1. Mg2ZrRh [F-43m], Sn substituting for Mg (next to 4 Mg and 4 Zr), 1 in 16: optB88-vdW near-Fermi-level density of states (DOS, window half-width ≈ 0.4 eV) 0.761 states/eV per atom
2. Pt₃Ag₂(1 1 0) [I4/mmm, no. 139], film thickness 3.9 Å: r²SCAN electron work function 5.21 eV
3. Sn₃Ge₄Se₂Te₅ [Cm, no. 8]: PET-OMat-S (machine-learned potential) E_form -0.21 eV/atom
4. Si₃C(0 0 1) [Cmcm, no. 63], film thickness 6.6 Å: MS-PBEl (remark: doubtful: it includes the strain energy of another functional's geometry) surface energy 1.69 J m-2